{"compound": "tetragonal Ba2Ca2BiSbN", "space_group": "I4mm, #107", "system": "Mössbauer hyperfine parameters of 121Sb", "method": "r2SCAN+rVV10", "isomer shift (IS) at the Sb site relative to InSb [mm/s]": 1.12, "Mössbauer quadrupole coupling of antimony [mm/s]": -2.07, "EFG V_zz (Sb) [×10²¹ V/m²]": 4.73, "η of the EFG at Sb": 0.00}
{"compound": "K2UO2Br4", "space_group": "C2/m", "method": "r2SCAN+rVV10", "computed direct gap E_g,dir with spin-orbit coupling included [eV]": 1.92}
{"compound": "tetragonal PrNdNb2O8", "space_group": "I-4, #82", "method": "DFT-r2SCAN", "effective mass of electrons in the (001) plane [m₀]": 1.9, "electron mass parallel to the c-axis [m₀]": 19}
{"compound": "Pd2OF3", "space_group": "Pm", "method": "DFT-r2SCAN", "Pd–O nearest-neighbor distance [Å]": 2.00, "Pd–F nearest-neighbor distance [Å]": 2.12}
{"compound": "trigonal KAlCr2O8", "space_group": "P-3m1, #164", "method": "DFT-r2SCAN", "effective mass of electrons in the (001) plane [m₀]": 5.7, "electron mass parallel to the c-axis [m₀]": 6.8}
{"compound": "Hf3Mn8Al", "space_group": "Cm", "method": "DFT-r2SCAN", "Hf 5d orbital occupancy per atom": 3.3, "occupied Hf 5d band centre relative to E_F [eV]": -2.00, "Mn 3d orbital occupancy per atom": 5.7, "occupied Mn 3d band centre relative to E_F [eV]": -2.71, "Al 3p orbital occupancy per atom": 2.7, "occupied Al 3p band centre relative to E_F [eV]": -3.10}
{"compound": "rhombohedral BiZn2ScO6", "space_group": "R3, #146", "method": "DFT-r2SCAN", "hull distance [meV per atom]": 32, "cohesive energy (E_coh) [eV atom⁻¹]": 4.55, "mass density [g/cc]": 6.85, "formation enthalpy with spin-orbit coupling [eV atom⁻¹]": -1.872}
{"compound": "monoclinic AgAs2O6", "space_group": "C2/c, #15", "method": "DFT-r2SCAN", "formation energy per atom [eV atom⁻¹]": -0.96}
{"compound": "GdI2", "space_group": "R3m", "method": "DFT-HSE06", "computed E_g (direct) [eV]": 1.40, "computed band gap with SOC [eV]": 0.66}
{"compound": "SrAgAu", "space_group": "Pnma", "method": "DFT-r2SCAN", "average atomic basin volume of strontium from Bader analysis [Å^3]": 19.5, "average atomic basin volume of silver from Bader analysis [Å^3]": 24.6, "average atomic basin volume of gold from Bader analysis [Å^3]": 30.5}
{"compound": "Ca2Au3Zn", "space_group": "Pmm2", "method": "DFT-r2SCAN", "Fermi-level DOS including spin-orbit effects [per eV per atom]": 0.49}
{"compound": "tetragonal WMnNi6", "space_group": "P4/mmm, #123", "method": "DFT-r2SCAN", "shortest Ni–Ni bond length [Å]": 2.51, "W–Ni nearest-neighbor distance [Å]": 2.51, "Mn–Ni nearest-neighbor distance [Å]": 2.53}
{"compound": "monoclinic Y3Ni2Ge4", "space_group": "C2/m, #12", "method": "DFT-r2SCAN", "Y 4d orbital occupancy per atom": 2.2, "occupied Y 4d band centre relative to E_F [eV]": -2.64, "Ni 3d orbital occupancy per atom": 8.9, "occupied Ni 3d band centre relative to E_F [eV]": -2.04, "Ge 4s orbital occupancy per atom": 1.4, "occupied Ge 4s band centre relative to E_F [eV]": -8.94}
{"compound": "Y2Mo4Si3C3", "space_group": "C2/c", "method": "DFT-r2SCAN", "occupied C 2p band centre relative to E_F [eV]": -4.63}
{"compound": "monoclinic CuMnTe4", "space_group": "P21/c, #14", "method": "r2SCAN+rVV10", "EFG V_zz (Cu) [×10²¹ V/m²]": 0.49, "η of the EFG at Cu": 0.77, "unsigned quadrupole coupling constant (QCC) of Cu [MHz]": 2.59, "highest Cu NQR frequency [MHz]": 1.42, "EFG V_zz (Mn) [×10²¹ V/m²]": 0.89, "η of the EFG at Mn": 0.91}
{"compound": "ScPt2Al4", "space_group": "Pnma", "method": "DFT-r2SCAN", "computed band gap with SOC [eV]": 0.00}
{"compound": "orthorhombic ZrPd2Cu", "space_group": "Pmmn, #59", "method": "DFT-r2SCAN", "interband ε_2 averaged over 800–2500 nm": 22}
{"compound": "cubic ScTaCoRu", "space_group": "F-43m, #216", "method": "DFT-r2SCAN", "unscreened Drude plasma frequency ħω_p [eV]": 3.38, "lowest bulk plasmon energy [eV]": 16.00, "absorptance averaged over the solar spectrum in the opaque limit [%]": 47, "luminous transmittance T_lum for a 10 nm thin film [%]": 19, "interband ε_2 averaged over 800–2500 nm": 29}
{"compound": "monoclinic C23H15BrO", "space_group": "P21, #4", "method": "r2SCAN+rVV10", "C–H nearest-neighbor distance [Å]": 1.08, "C–O nearest-neighbor distance [Å]": 1.35, "shortest C–C bond length [Å]": 1.36, "C–Br nearest-neighbor distance [Å]": 1.91}
{"compound": "monoclinic C6H10BaNiO11", "space_group": "Cc, #9", "method": "r2SCAN+U+rVV10 shifted to the HSE06 gap", "refractive index for 589 nm light polarised at an angle of 24° to the a-axis": 1.55, "n_b(589 nm)": 1.63, "refractive index at 25° from [001] at a wavelength of 589 nm": 1.66}
{"compound": "Co3Ga", "space_group": "I4/mmm", "method": "DFT-r2SCAN", "shear modulus [GPa]": 59.2, "elastic modulus [GPa]": 159, "Poisson's coefficient ν": 0.35, "mass density [g/cc]": 8.84, "K [GPa]": 171, "A^U": 6.6}
{"compound": "Sr2CaS3", "space_group": "Immm", "method": "r2SCAN+rVV10", "effective mass of electrons along the crystallographic a axis [m₀]": 0.42, "electron mass parallel to the c-axis [m₀]": 0.42, "m_e*[010] [m₀]": 0.43}
{"compound": "trigonal KAlTiO4", "space_group": "P31c, #159", "method": "r2SCAN shifted to the HSE06 gap", "refractive index for 589 nm light polarised normal to the c axis": 1.70, "c-axis refractive index at 589 nm": 1.69}
{"compound": "tetragonal LaHfRh", "space_group": "P4/nmm, #129", "method": "DFT-r2SCAN", "small-sphere absorption in water over the 400–700 nm range [μm²/μm³]": 14, "small-sphere absorption in water over the 700–1350 nm range [μm²/μm³]": 6.5}
{"compound": "cubic ordered Sr0.5Ca0.5Pt2", "space_group": "F-43m, #216", "method": "DFT-r2SCAN", "Pt 5d orbital occupancy per atom": 9.2, "occupied Pt 5d band centre relative to E_F [eV]": -3.32}
{"compound": "orthorhombic VFeSi", "space_group": "Pnma, #62", "method": "DFT-r2SCAN", "Fe–Si nearest-neighbor distance [Å]": 2.30, "V–Si nearest-neighbor distance [Å]": 2.48}
{"compound": "SrGeOsO6", "space_group": "C2", "method": "r2SCAN shifted to the HSE06 gap", "refractive index extrapolated to infinite wavelength": 2.23, "electronic dielectric constant": 4.97, "RI at 589 nm": 2.36, "optical birefringence (λ → ∞)": 0.302, "birefringence at a wavelength of 589 nm": 0.492, "direct absorption edge (α = 1 μm⁻¹) [eV]": 1.85}
{"compound": "triclinic C12H14Cl2N2Pd", "space_group": "P-1, #2", "method": "r2SCAN+rVV10", "N 2p orbital occupancy per atom": 3.5, "occupied N 2p band centre relative to the VBM [eV]": -5.43, "H 1s orbital occupancy per atom": 0.7, "occupied H 1s band centre relative to the VBM [eV]": -5.58, "Pd 4d orbital occupancy per atom": 8.7, "occupied Pd 4d band centre relative to the VBM [eV]": -1.53}
{"compound": "trigonal TaMoCo4", "space_group": "P-3m1, #164", "method": "DFT-r2SCAN", "Fermi-level density of states [per eV per atom]": 0.97}
{"compound": "β-Ti2Be17", "method": "DFT-r2SCAN", "average atomic basin volume of titanium from Bader analysis [Å^3]": 10.6, "average atomic basin volume of beryllium from Bader analysis [Å^3]": 4.3}
{"compound": "LaNiCuSi2", "space_group": "I-4m2", "method": "DFT-r2SCAN", "plasma frequency [eV]": 5.20, "Fermi-surface rms average of v_F [×10⁵ m/s]": 6.42, "resistivity–mean free path product (ρλ) [×10⁻¹⁶ Ω m²]": 12.1, "ħω_p,min [eV]": 4.77, "max. plasma freq. [eV]": 5.96, "ρλ product along the best axis [×10⁻¹⁶ Ω m²]": 9.47}
{"compound": "monoclinic C12H11N2O8V", "space_group": "P21/m, #11", "method": "r2SCAN+rVV10 shifted to the HSE06 gap", "direct absorption edge (α = 1 μm⁻¹) [eV]": 4.08, "computed absorption onset relative to the band gap [eV]": 0.88, "direct absorption edge (α = 10 μm⁻¹) [eV]": 4.43, "α_direct at λ = 589 nm [per μm]": 0.00, "maximum theoretical PV efficiency for a 0.5-micrometer-thick absorber (direct absorption only) [%]": 0.1}